Calculated properties

crystal; symmetry; system; theory; standard deviation of the oxygen adsorption energy over the BEEF-vdW ensemble [eV]
alpha-MnAs(10-10) slab; -; slab: large; the study of adsorption in BEEF-vdW (on RPBE's structures); 0.31
Ni2Co(110) slab; Immm; -; the study of adsorption in BEEF-vdW (on RPBE's structures); 0.20
Pb2Zr2Hf2C3(0001) slab; P-3m1; slab: large; the study of adsorption in BEEF-vdW (on RPBE's structures); 0.26